Calculated properties

Within DFT (PBE), Li2PdP2O7 in Imma, #74 (under uniaxial strain of +1.5% in the [100] direction) is found to have a first-shell Li bond distance (max.) of 2.047 Å and an average lateral strain of -0.502 %. Within r²SCAN+rVV10, ordered In0.75Al0.25P0.75As0.25 in R3m, #160 is found to have a theoretical direct gap Eg,dir of 1.198 eV. ScN in P-6m2 was studied in LAK, where its energy relative to the rock-salt phase equals 545.5 meV per atom. BaAg2O2 in I41/amd, #141 (+1% (110) biaxial strain, out-of-plane dimension fixed) was studied in DFT (PBEsol), where its average nearest-neighbor distance ⟨dNN⟩ equals 2.175 Å, its shortest bond length from Ag to its first coordination sphere equals 2.063 Å and its first-shell Ag bond distance (max.) equals 2.063 Å. PbAl2ZrO6 in P4/mmm, #123 was studied in DFT-LDA, where its atomic volume equals 10 Å³/atom. cubic SrVO3 in Pm-3m, #221 ((110) plane strained biaxially by -2.4%) was studied in DFT (PBEsol), where its calculated density equals 5.761 g/cm3, its average nearest-neighbor distance ⟨dNN⟩ equals 2.032 Å, its shortest bond length from O to its first coordination sphere equals 1.862 Å, its first-shell O bond distance (max.) equals 1.901 Å and its out-of-plane strain normal to (110) equals 1.669 %. Na2LaYO4 in C2/m, #12 (under uniaxial strain of -1% in the [100] direction) was studied in r2SCAN meta-GGA, where its atomic volume equals 15 Å³/atom. Within DFT (PBE), MnFe5Se6 in P-3m1, #164 ((0001) plane strained biaxially by -1.2%) is found to have a density of electronic states g(E) within roughly 0.4 eV on either side of the Fermi level of 0.961 states/eV per atom, a spin polarization ratio near the Fermi energy of -0.39 % and a maximum atom-resolved spin moment of 2.595 Bohr magnetons. ordered Cd0.25Zn0.75O in Cm, #8 ((100) plane strained biaxially by -2%) was studied in MACE-MPA-0 (machine-learned potential), where its strain-induced change in total energy equals 5.769 meV per atom and its average in-plane normal stress (+ tensile, − compressive) equals -3.495 GPa. Within mBJ, Mg2Pb in Fm-3m, #225 (external pressure of 2 GPa) is found to have a theoretical energy gap of 0.3 eV. gamma TiAl was studied in optB88-vdW, where its atomic volume equals 16 Å³/atom. BiRuO3 in R3c, #161 was studied in MS2 (remark: doubtful: it includes the strain energy of another functional's geometry), where its formation energy equals -1.0 eV per atom. Within DFT (PBEsol), CsHfF3 in Pm-3m, #221 is found to have a formation energy of -2.4 eV per atom. Within DFT (PBEsol), MnFePtCo in P4mm, #99 ((100) plane strained biaxially by +1.2%) (remark: doubtful) is found to have a magnetic moment per atom of 0.0 μ_B/atom. Within DFT (PBE), Ta2O5 in Cmmm (+1% biaxial strain in the (100) plane, other dimensions held) is found to have an orientationally averaged effective hole mass (harmonic average) of 2.291 mₑ, a strain-induced change in total energy of 4.538 meV per atom and an average in-plane normal stress (+ tensile, − compressive) of 5.333 GPa. Within DFT (PBE), BaAl2ZrO6 in P4/mmm, #123 is found to have a theoretical energy gap of 1.7 eV.